Rh4Ir2Pd (R-3m); DFT-r2SCAN; rhodium 4d density of states at the Fermi energy per eV per rhodium atom 1.25; iridium 5d density of states at the Fermi energy per eV per iridium atom 1.09; palladium 4d density of states at the Fermi energy per eV per palladium atom 1.07